At the rVV10 level, TiSnSeTe3 (P3m1) shows a near-Fermi-level density of states (DOS, window half-width ≈ 0.2 eV) of 0.863 states/eV per atom.
According to r²SCAN+SOC, Ta2C (P-31m) has a near-Fermi-level density of states (DOS, window half-width ≈ 0.2 eV) of 0.291 states/eV per atom.
According to r²SCAN, Nd3InN (Pm-3m) has a near-Fermi-level density of states (DOS, window half-width ≈ 0.2 eV) of 3.578 states/eV per atom, a DOS spin polarization near E_F of 78.13 % and a maximum local spin moment of 3.284 μB.
At the HSE06 level, C₂Ge₃Sn₅ (R3m, #160) (at 4 GPa) shows a near-Fermi-level density of states (DOS, window half-width ≈ 0.2 eV) of 0.089 states/eV per atom.
At the GGA-PBEsol level, C₂N₃Ta₄Ti (P3m1, #156) shows a near-Fermi-level density of states (DOS, window half-width ≈ 0.2 eV) of 0.503 states/eV per atom, a DOS spin polarization near E_F of 6.40 %, a G_Hill of 184.6 GPa, a Young's modulus (Voigt–Reuss–Hill average) of 463.6 GPa, an elastic tensor component C11 of 589.3 GPa and an elastic tensor component C12 of 189.9 GPa.
At the r²SCAN+SOC level, Ca₃GaZn₂ (P4/mmm, #123) (-1% biaxial strain in the (100) plane) shows a near-Fermi-level density of states (DOS, window half-width ≈ 0.2 eV) of 0.479 states/eV per atom, an E_strain of 1.129 meV/atom and an average of the two in-plane principal stresses (tension taken as positive) of -0.652 GPa.
According to GGA-PBEsol, BMn₂ (I4/mcm, #140) (+2% biaxial strain in the (100) plane, other dimensions held) has a near-Fermi-level density of states (DOS, window half-width ≈ 0.2 eV) of 0.886 states/eV per atom, an E_strain of 16.10 meV/atom and an average of the two in-plane principal stresses (tension taken as positive) of 14.36 GPa.
According to GGA-PBEsol, infinite-layer CaCuO₂ (+0.75% uniaxial strain along [110]) has a near-Fermi-level density of states (DOS, window half-width ≈ 0.2 eV) of 0.176 states/eV per atom, a mean Fermi velocity ⟨v_F⟩ of 6.672 10⁵ m/s, an E_strain of 0.625 meV/atom and a stress along the uniaxial loading direction (positive for tension) of 2.346 GPa.
According to HSE06+D3(BJ), HfNbSe₂Te₂ (P3̄m1, #164) (on the lattice of HfTiSe2Te2) has a near-Fermi-level density of states (DOS, window half-width ≈ 0.2 eV) of 0.437 states/eV per atom.
According to optPBE-vdW, NbSSe₃W (P3m1, #156) (at 8 GPa) has a near-Fermi-level density of states (DOS, window half-width ≈ 0.2 eV) of 0.471 states/eV per atom.
According to GGA-PBEsol, Cu₂GaSr₂ (Immm, #71) has a near-Fermi-level density of states (DOS, window half-width ≈ 0.2 eV) of 0.615 states/eV per atom, a G_Hill of 19.09 GPa, a Young's modulus (Voigt–Reuss–Hill average) of 48.52 GPa, a Drude ħω_p (rms average over x, y and z) of 3.891 eV, a ρ_0λ averaged over transport directions of 15.93 10⁻¹⁶ Ω m² and an isotropic Poisson ratio (VRH) of 0.271.
According to HSE06, Sn2Ge5Pb (R3m) has a near-Fermi-level density of states (DOS, window half-width ≈ 0.2 eV) of 0.066 states/eV per atom.
According to r²SCAN+rVV10, CaMg₂PdPt (Cmcm, #63) (remark: doubtful) has a near-Fermi-level density of states (DOS, window half-width ≈ 0.2 eV) of 0.299 states/eV per atom.
At the HSE06 level, Co₂RuW (P4/mmm, #123) shows a near-Fermi-level density of states (DOS, window half-width ≈ 0.2 eV) of 0.257 states/eV per atom, a mean Fermi velocity ⟨v_F⟩ of 5.868 10⁵ m/s, a G_Hill of 190.5 GPa, a Young's modulus (Voigt–Reuss–Hill average) of 478.1 GPa, an elastic tensor component C11 of 506.9 GPa and an elastic tensor component C12 of 281.3 GPa.
At the r²SCAN+SOC level, AlGa₂Sr₄ (R3̄m, #166) shows a near-Fermi-level density of states (DOS, window half-width ≈ 0.2 eV) of 0.744 states/eV per atom.
At the GGA-PBEsol level, Ag₃Sn₄ (R3̄m, #166) shows a near-Fermi-level density of states (DOS, window half-width ≈ 0.2 eV) of 0.449 states/eV per atom.
At the GGA-PBEsol level, V6Ge2P (P-62m) shows a near-Fermi-level density of states (DOS, window half-width ≈ 0.2 eV) of 1.031 states/eV per atom, a G_Hill of 87.33 GPa, a Young's modulus (Voigt–Reuss–Hill average) of 228.3 GPa, an elastic tensor component C11 of 326.6 GPa, an elastic tensor component C12 of 155.4 GPa and an elastic tensor component C13 of 132.6 GPa.
At the LDA level, Ru2CuAl3 (P3m1) (on the lattice of Ag2CuAl3) shows a near-Fermi-level density of states (DOS, window half-width ≈ 0.2 eV) of 0.641 states/eV per atom.
At the r²SCAN level, Ge₂MgRh₂Sr (P3̄m1, #164) (on the lattice of CaMgRh2Ge2) shows a near-Fermi-level density of states (DOS, window half-width ≈ 0.2 eV) of 0.508 states/eV per atom, a Drude ħω_p (rms average over x, y and z) of 4.809 eV, an unscreened plasma energy in the basal plane of 5.499 eV, a c-axis unscreened plasma energy of 2.982 eV, a ρ_0λ averaged over transport directions of 13.07 10⁻¹⁶ Ω m² and a product of resistivity and electron mean free path in the ab plane of 10.56 10⁻¹⁶ Ω m².
At the v2-sregTM level, As₄GaIn₃ (P3̄m1, #164) (remark: doubtful) shows a near-Fermi-level density of states (DOS, window half-width ≈ 0.2 eV) of 0.380 states/eV per atom.
At the rev-vdW-DF2 level, As₂Ga₃N (P3m1, #156) (-1.2% biaxial strain in the (10-10) plane) shows a near-Fermi-level density of states (DOS, window half-width ≈ 0.2 eV) of 0.088 states/eV per atom.
At the GGA-PBEsol level, CuGaMgPd (F4̄3m, #216) (on the lattice of MgPdCuSi) shows a near-Fermi-level density of states (DOS, window half-width ≈ 0.2 eV) of 0.289 states/eV per atom and a mean Fermi velocity ⟨v_F⟩ of 11.04 10⁵ m/s.
At the PBEsol+SOC level, KMnSe2 (I-4m2) (on the lattice of KMnTe2) shows a near-Fermi-level density of states (DOS, window half-width ≈ 0.2 eV) of 0.499 states/eV per atom, a maximum local spin moment of 3.731 μB and a highest atom-resolved orbital moment m_L in absolute value of 0.048 μB.
According to HSE12s+SOC, AlAu (P2₁3, #198) has a near-Fermi-level density of states (DOS, window half-width ≈ 0.2 eV) of 0.206 states/eV per atom.